rhombohedral Ta2Si4C5 (R-3m) was studied in LDA, where its DOS within ~0.4 eV of EF equals 0.183 states/eV per atom.
Within vdW-DF-C09, trigonal Ta4Pb4C5Ge3 (P3m1) is found to have a DOS within ~0.4 eV of EF of 0.526 states/eV per atom.
cubic Zn3O4 (Fd-3m) (biaxially strained by +2.4% in the (111) plane) was studied in LDA, where its DOS within ~0.4 eV of EF equals 0.822 states/eV per atom.
Within GGA-PBEsol, hexagonal VTaC2 (P-6) (remark: doubtful: the average over energy may be far from the value at the Fermi level itself, and can even change the other way) is found to have a DOS within ~0.4 eV of EF of 0.531 states/eV per atom.
Within r²SCAN, cubic GaSb (Pa-3) is found to have a DOS within ~0.4 eV of EF of 0.127 states/eV per atom.
Within GGA-PBE, monoclinic In4Ga2N3As3 (Cm) is found to have a DOS within ~0.4 eV of EF of 0.136 states/eV per atom.
monoclinic Hf2Zr3MoN6 (Cm) was studied in GGA-PBE, where its DOS within ~0.4 eV of EF equals 0.365 states/eV per atom.
CoWP (Pnma) (+1% biaxial strain in the (001) plane) was studied in GGA-PBE (remark: doubtful: the average over energy may be far from the value at the Fermi level itself, and can even change the other way), where its DOS within ~0.4 eV of EF equals 0.629 states/eV per atom.